Calculated properties

crystal  symmetry  theory  result
C11H8BrN3O  P-1  r²SCAN+rVV10  N 2p orbital occupancy per atom 3.5; occupied N 2p band center relative to the valence band maximum -4.82 eV; Br 4p orbital occupancy per atom 5.0; occupied Br 4p band center relative to the valence band maximum -2.55 eV
Zr2PTe  P63/mmc  r²SCAN  CIELAB lightness L* 69; a* 0.00; yellowness (b*) 5; CIE 1976 a,b chroma 5